First-principles data

formula  case  functional  remark  result
an O vacancy near the interface of amorphous HfO2 on amorphous InGaZn4O7  0.2 Å into the amorphous HfO2 from interface 1  TASK  one site in one model; one charge is only metastable; includes a wider rearrangement of the stack; the same calculation in HSE06 missed its lab check  transition level above valence band of amorphous InGaZn4O7 (+1/0) 3.02 eV
O vacancy in the vicinity of the a-InGaZn₄O₇/a-Al₂O₃ interface  depth in a-Al₂O₃ = 0.1 Å, relative to interface 1  TASK  one site in one model; one charge is only metastable; a nearby site is lower; a lower state of another sort isn't counted; a lower structure may be missing; the same calculation in HSE06 missed its lab check  transition level above valence band of amorphous InGaZn4O7 (+2/+1) 2.64 eV